Calculated properties

formula & space group & case & functional & remark & result \\
\hline
Sn3PtSe8 & P2/m & Ga substituting for Sn (site 3 of 3), 1 in 6 & PBE+D3(BJ) & - & lattice parameter a 6.639 Å; b-axis length 3.835 Å; cell length c 10.88 Å; average nearest-neighbor distance at the 6-coordinate dopant site 2.636 Å; per-atom volume change ΔV/V$_{0}$ -3.967 % \\
rhombohedral InAlSb$_{2}$ & #160 & (11$\bar{2}$0) slab, slab thickness = 4.5 Å & DFT-LDA & - & computed E$_{gap}$ 1.16 eV \\
SrCaPbTiO6 & I-4 & - & LDA+U & - & volume 12.6 Å^3/atom \\
tetragonal SrTiO$_{3}$ & #123 & $\mathrm{V_{O}}^{×}$ defect (site 1 of 2), 30-atom supercell at +1.5% (001) epitaxial strain & GGA-PBEsol & doubtful: the moment doesn't fit the electron count, so bands are partly filled on this k-mesh & total magnetic moment per cell 1.15 Bohr magnetons; max. atomic spin moment m$_{s}$ 0.128 Bohr magnetons \\
cubic V$_{6}$CdGe & #200 & - & GGA-PBEsol & - & lattice parameter a 4.801 Å; D$_{calc}$ 7.362 g/cm³; average nearest-neighbor distance ⟨d$_{NN}$⟩ 2.384 Å; mean separation ⟨d⟩ between cadmium and its 12 closest neighbors 2.710 Å \\
PdNi & Pmmn & - & EAM (force field) & without LO-TO splitting & highest Γ-point phonon frequency 254 1/cm \\
triclinic SbAsTa$_{2}$O$_{8}$ & #1 & - & GGA-PBEsol & - & polycrystalline longitudinal sound velocity 4.508 km s⁻¹; transverse elastic wave velocity in the polycrystal 2.657 km s⁻¹; Debye temperature from elastic wave velocities 372.7 K \\
TlBi & F-43m & (110) surface, 7.4 Å film & GGA-PBE & - & vacuum work function 4.17 eV \\
tetragonal Li$_{4}$BaN$_{2}$ & #141 & - & GGA-PBE & - & lattice parameter a 3.857 Å; cell length c 28.33 Å; D$_{calc}$ 3.043 g/cm³; average nearest-neighbor distance ⟨d$_{NN}$⟩ 2.108 Å; shortest interatomic distance 1.934 Å \\
rhombohedral TiNbCN & #160 & $\mathrm{Mn_{Ti}}$ defect, on 1 of 7 sublattice sites & GGA-PBE & - & lattice parameter a 3.086 Å; cell length c 15.20 Å; average nearest-neighbor distance at the 6-coordinate dopant site 2.183 Å; per-atom volume change ΔV/V$_{0}$ -0.445 % \\
monoclinic YSc$_{2}$AlN$_{4}$ & #10 & $\mathrm{Zr_{Y}}$ defect, on 1 of 4 sublattice sites & GGA-PBE & - & ΔE$_{sub}$ -0.97 eV \\
TiSi & - & thin film exposing the (010) face, thickness of about 13 Å, with substitution of the outermost Ti by Zr & GGA-PBE & - & average nearest-neighbor distance ⟨d$_{NN}$⟩ 2.642 Å; thickness t measured between outermost atomic centres 11.13 Å; separation between a replacement atom and the closest atom in the rest of the thin film 2.657 Å \\
Pb3S2Se & P-3m1 & (10-10) surface, 7.3 Å film & RPBE & doubtful: it includes the strain energy of another functional's geometry & specific surface energy 0.24 J m⁻² \\
rhombohedral CdMnS$_{2}$ & #160 & (11$\bar{2}$0) slab, slab thickness = 6.1 Å & GGA-PBEsol & not the ground state & ionisation energy 4.72 eV \\
orthorhombic CdZnTe$_{2}$ & #31 & - & PET-MAD-S 1.6+D3(BJ) (machine-learned potential) & - & heat of formation -0.54 eV per atom \\
LuLaTe6 & Amm2 & - & PBE+D3(BJ) & - & lattice parameter a 4.317 Å; b-axis length 4.314 Å; cell length c 25.53 Å; D$_{calc}$ 7.540 g/cm³; average nearest-neighbor distance ⟨d$_{NN}$⟩ 3.107 Å; mean interlayer d-spacing 12.77 Å \\
cubic NiSi$_{2}$ & #225 & (111) slab, slab thickness = 9.4 Å & PET-OMat-S (machine-learned potential) & - & specific surface energy 1.12 J m⁻² \\
trigonal W$_{2}$SSe$_{3}$ & #156 & - & HSE & - & computed max. energy gap near E$_{F}$ 1.492 eV; computed ε(lowest unoccupied) − ε(highest occupied) 1.492 eV \\
orthorhombic Cs$_{4}$SnTe$_{2}$S$_{2}$ & #35 & - & PET-OMAD-S (machine-learned potential) & - & heat of formation -0.90 eV per atom \\
Heusler VCo$_{2}$Sn & - & - & PW91 & - & max. atomic spin moment m$_{s}$ 1.059 Bohr magnetons \\
monoclinic Sn$_{2}$S$_{3}$Se & #6 & 2D sheet, 2L & vdW-DF-cx & - & electron affinity χ 5.30 eV \\
monoclinic SrHfRu$_{4}$Si$_{4}$ & #12 & - & GGA-PBEsol & - & wavenumber of the lowest-lying optical phonon at the Brillouin zone centre (negative if imaginary) 52.44 1/cm \\
trigonal HgZnS$_{2}$ & #156 & - & DFT-LDA & - & lattice parameter a 3.911 Å; cell length c 26.07 Å \\
Ga2AlPAs2 & Imm2 & - & GGA-PBE & without LO-TO splitting & highest Γ-point phonon frequency 401 1/cm \\
orthorhombic PtCuAl$_{4}$ & #67 & (110) slab, slab thickness = 8.9 Å & GGA-PBE & - & vacuum work function 4.26 eV \\
hexagonal Cu$_{2}$Au$_{7}$Zn$_{3}$ & #189 & - & DFT-LDA & - & average DOS within approximately ±0.4 eV of the Fermi level 0.286 states/eV per atom; ΔE$_{mix}$ vs. P$\bar{6}$m2 Cu$_{3}$Zn and P$\bar{6}$m2 Au$_{3}$Zn 24.96 meV/atom \\
trigonal Y$_{2}$CH$_{2}$ & #164 & $\mathrm{B_{C}}$ defect, on 1 of 6 sublattice sites & SCAN & doubtful: it includes the strain energy of another functional's geometry & ΔE$_{sub}$ 1.91 eV \\
trigonal Li$_{2}$SnN$_{2}$ & #164 & (11$\bar{2}$0) slab, slab thickness = 9.8 Å & HSE & - & electron affinity χ 3.22 eV \\
W2S3Se & R3m & Cl substituting for S (site 1 of 3), 1 in 12 & PBE+D3(BJ) & doubtful & total magnetic moment per cell 0.238 Bohr magnetons; max. atomic spin moment m$_{s}$ 0.042 Bohr magnetons \\
MgZnGe2O6 & R3 & - & rigid-ion Morse (force field) & - & bulk elastic modulus 189 GPa \\
orthorhombic CuAl$_{2}$ & #65 & $\mathrm{Al_{Cu}}^{×}$ defect, supercell size: 36 atoms, chemical potential limit: Cu-rich & PET-OMat-S (machine-learned potential) & - & energy of formation 0.35 eV \\
trigonal TiSnS$_{2}$Te$_{2}$ & #156 & $\mathrm{Cl_{S}}$ defect (next to 3 Sn), on 1 of 8 sublattice sites & r²SCAN+D3(BJ) & - & lattice parameter a 3.702 Å; cell length c 13.00 Å; average nearest-neighbor distance at the 3-coordinate dopant site 2.821 Å; per-atom volume change ΔV/V$_{0}$ 0.131 % \\